DFT results

We ran r2SCAN on ordered CdSn0.5Ge0.5O3 (R3) and found that its theoretical lowest direct bandgap is 1.635 eV.

When GeSb2S4 (R3m) is calculated with HSEsol, the theoretical lowest direct bandgap is 0.350 eV.

When a freestanding sheet of As2Te3 is calculated with PBE, the theoretical lowest direct bandgap is 0.728 eV.

When ordered PbZr0.5Ti0.5O3 (P4mm) (+1% uniaxial strain along [110]) is calculated with GLLB-SC, the theoretical lowest direct bandgap is 4.572 eV.